Simulation summary

Compound & Symmetry & System & Theory & Remark & Substitution energy [eV] \\
\hline
cubic Zn$_2$IrTa & F$\bar{4}$3m, #216 & nickel replacing zinc (Ni$_\text{Zn}$) (next to 4 Ir and 4 Zn), sublattice concentration 1/16 & LDA & doubtful: it includes the strain energy of another functional's geometry & 0.8 \\